compound & symmetry & method & remark & mixing enthalpy with respect to Fm-3m NbRu2Ga and Fm-3m NbRu2In [meV atom⁻¹] \\
\hline
intermetallic Nb3Ru6InGa2 & Immm, #71 & optB88-vdW & doubtful: it includes the strain energy of another functional's geometry & 8.244 \\